DFT results

Gd4PdGa12(1 1 0) surface (space group #229) | DFT (r2SCAN) | surface formation energy: 1.13 J/m2
K2WS4 (space group #62) | HSE06+D3 | calculated energy band gap: 2.54 eV
Sr2Ag5Zn5(0 1 0) surface (space group #47) | DFT (r2SCAN) | surface formation energy: 0.87 J/m2
Fe2Ge (space group #164) | DFT (r2SCAN) | maximum magnetic moment on an individual atom: 2.64 Bohr magnetons | μ_0M_s: 1.59 T | absolute spin polarisation at the Fermi level: 35 % | energy by which FM order is favored over the best competing order: 41 meV per magnetic atom
CrOF3(1 1 0) surface (space group #76) | r²SCAN+U+rVV10 | surface formation energy: 0.39 J/m2
Ga2O3 (space group Cmc21) | hybrid DFT (HSE06) | net magnetization: 0.00 μB per atom
CsLi2AlAs2 (space group #72) | hybrid DFT (HSE06) | calculated energy band gap: 2.08 eV
MnMoO4 (space group #63) | r²SCAN+U | net magnetization: 0.00 μB per atom
KThCuPo3(0 1 0) surface (space group #63) | r²SCAN+rVV10 (remark: may be polar) | surface formation energy: 0.55 J/m2
CdBeTe2 (space group #122) | derived from a search for surface states (r²SCAN) (remark: may differ on a face or cut of like energy) | surface band gap as a percentage of the bulk gap at the semi-local level: 99 %
BaSrSi2P4 (space group #82) | HSEsol | net magnetization: 0.00 μB per atom
Nb12N13 (space group #12) | DFT (r2SCAN) | bulk modulus K: 313 GPa